DFT results

Within r2SCAN+D3(BJ)-ATM, the (001) surface of stishovite (SiO2) in P42/mnm (5.4 Å film) is found to have an E_vac − E_VBM of 8.26 eV. In experiments on SiO2 (amorphous), the ionisation energy is 9.4 eV.

Within GGA-PBE, the (010) face of ordered NbAs0.5P0.5 in Imm2, No. 44 (3.4 Å thick) is found to have an E_vac − E_VBM of 4.84 eV.